{"formula": "[HfF₄(H₂O)₄] in aqueous solution", "case": "dodecahedral ligand environment, total spin 0", "xc": "B3LYP-D4/C-PCM with no outer waters", "Hf–F bond distance [Å]": 2.017, "shortest Hf–OH2 bond length [Å]": 2.382, "longest Hf–water bond distance [Å]": 2.407}